Simulation summary

Task: estimate the Boltzmann equation in PET-MAD, on a structure that the potential relaxed and DFT didn't, with Au's mass set to 28 result for HgAu₆Si₂₂P₆ in R3̄ (temperature: 300, mass of: Au, mass: 28.0).
Answer: share of the heat-carrying phonons' scattering that is by four-phonon collisions at 300 K by the Boltzmann equation in a learned potential, with one element's mass changed 9.0 %, free path beyond which half of the heat is carried at 300 K by the Boltzmann equation in a learned potential, with one element's mass changed 105.6 nm, lattice thermal conductivity along a at 300 K by the Boltzmann equation in a learned potential, with one element's mass changed 13.62 W/(m K), lattice thermal conductivity along b at 300 K by the Boltzmann equation in a learned potential, with one element's mass changed 13.62 W/(m K) and lattice thermal conductivity along c at 300 K by the Boltzmann equation in a learned potential, with one element's mass changed 18.52 W/(m K)